Calculated properties

Fe substituting for Ti in rutile (titanium dioxide) (defect charge +2, total spin 2, approximate point group Cs) was studied in DD-PBE0 on HSE06 geometries, where its total spin population on the Fe atoms equals 2.35 electrons, its total spin population on the O atoms equals 1.71 electrons and its total spin population on the Ti atoms equals -0.06 electrons.
A Zn–Fe defect pair (Zn_Si–Fe_i) in diamond cubic silicon (-1 charge state, S = 3/2, near-C3v symmetry) was studied in HSE, where its total spin population on the Fe atoms equals 2.82 electrons, its total spin population on the Si atoms equals 0.15 electrons and its total spin population on the Zn atoms equals 0.03 electrons.
Within r²SCAN on HSE06 geometries, Fe substituting for Ga in wurtzite gallium nitride [P63mc] (defect charge -1, total spin 2, approximate point group Cs) is found to have a total spin population on the Fe atoms of 3.54 electrons, a total spin population on the Ga atoms of 0.09 electrons and a total spin population on the N atoms of 0.37 electrons.
Fe substituting for Si in β-silicon nitride (defect charge 0, total spin 2, approximate point group Cs) was studied in DD-PBE0 on HSE06 geometries (remark: the ground state is unsure), where its total spin population on the Fe atoms equals 3.50 electrons, its total spin population on the N atoms equals 0.39 electrons and its total spin population on the Si atoms equals 0.11 electrons.
Fe substituting for In in bixbyite indium(III) oxide [Ia-3] (defect charge +2, S = 3/2, In position (6 × O, d_avg = 2.18 Å), ~S6 point symmetry) was studied in PBEsol on HSE06 geometries, where its total spin population on the Fe atoms equals 2.42 electrons, its total spin population on the In atoms equals 0.05 electrons and its total spin population on the O atoms equals 0.53 electrons.
Fe substituting for Si in disilicon dinitride oxide (Si2N2O) [Cmc21] (q = -1, S = 5/2, approximately C1 symmetry) was studied in HSE, where its total spin population on the Fe atoms equals 4.16 electrons, its total spin population on the N atoms equals 0.55 electrons, its total spin population on the O atoms equals 0.19 electrons and its total spin population on the Si atoms equals 0.10 electrons.